First-principles data

crystal & space group & system & method & remark & result \\
\hline
Pt3Cu7 & C2/m & (010) surface, 5.6 Å film & r²SCAN & - & computed electronic band gap 0.00 eV \\
Cd$_3$O$_2$S & Cc & Au-for-Cd substitution (next to 3 O), sublattice concentration 1/18 & r²SCAN & - & a-axis lattice constant 6.537 Å; cell length b 11.28 Å; cell length c 6.523 Å; relative change in volume per atom 0.006 % \\
CaMgAu2 & P4/mmm & (110) surface, 9.7 Å film & r²SCAN & doubtful & mean density of states in a window of roughly ±0.2 eV centred on E$_F$ 0.338 states/eV per atom \\
Ti$_3$HfO$_8$ & Cm & - & r²SCAN & - & a-axis lattice constant 10.55 Å; cell length b 3.844 Å; cell length c 7.649 Å \\
Ag$_2$SrGeS$_4$(001) & I222 & 11.4 Å thick & PET-MAD-S 1.6 (machine-learned potential) & - & E$_{surf}$ 0.37 J/m^2 \\
Al$_2$NiCoIr$_2$Zr$_2$ & P$\bar{4}$m2 & - & GGA-PBEsol & - & mean density of states in a window of roughly ±0.4 eV centred on E$_F$ 0.567 states/eV per atom; spin polarisation in the vicinity of the Fermi level 12.05 %; maximum local spin moment 1.049 Bohr magnetons \\
AgLiTl$_2$IBrCl$_2$ & Pmm2 & - & B3PW91 & - & computed electronic band gap 3.37 eV \\
Al$_2$Cu$_9$Ge & P4/mmm & Sb-for-Ge substitution, sublattice concentration 1/4 & vdW-DF2 & - & mean density of states in a window of roughly ±0.4 eV centred on E$_F$ 0.340 states/eV per atom \\
copper selenate & C2/c & Te-for-Se substitution, sublattice concentration 1/6 & MACE-MPA-0 (machine-learned potential) & - & substitutional energy -0.46 eV \\
VCo2NiSi5 & P3m1 & (11-20) surface, 3.8 Å film & SevenNet-0 (machine-learned potential) & - & E$_{surf}$ 1.45 J/m^2 \\
Al$_4$MoTi & Imma & - & HSE & - & computed electronic band gap 0.00 eV \\
silicon phosphide & R$\bar{3}$m & free-standing 2D crystal, layer number N = 1 & LDA & - & ionization potential (IP) 6.13 eV \\